Simulation summary

1. Ba4Zr3PbO12 [Im-3m], -1.6% uniaxial strain along [111]: r2SCAN meta-GGA lowest zone-centre optic mode frequency (negative when imaginary) 45.51 cm⁻¹
2. monoclinic Y₂BiSbSe₆ [#6]: DFT (PBEsol) (remark: doubtful) mean high-frequency relative permittivity 13.79, directionally averaged long-wavelength refractive index 3.713